Simulation summary

## m-zirconium oxide, complex formed by Ca substituting for Zr and F substituting for O (CaZr–FO), charge 0, spin 1/2, on the O site with 3 Zr at a mean 2.09 Å, about C1 symmetry, nucleus: Zr with 7 O at 2.05 to 2.27 Å, 3.24 Å from the atom with the most spin
DD-PBE0 on HSE06 geometries results
remark: this charge is never the stable one; the isotropic part is numerically unsure by about 3 MHz; the isotropic part lacks core polarization
a_iso(⁹¹Zr): 3.47 MHz

## ordered Hf0.5Zr0.5O2 (Pc), complex formed by Ti substituting for Hf and H in an interstitial position (Ti(Hf)–H(i)), polar orthorhombic phase, Hf and Zr in alternate (001) planes, charge -2, spin 1/2, about C1 symmetry, nucleus: Zr with 7 O at 2.05 to 2.25 Å, 3.42 Å from the atom with the most spin
r2SCAN on HSE06 geometries results
remark: hardly checked against measurements for such a metal; the isotropic part is numerically unsure by about 3 MHz; the isotropic part lacks core polarization; in a test radical the isotropic part was over 25% off the all-electron value
a_iso(⁹¹Zr): -3.50 MHz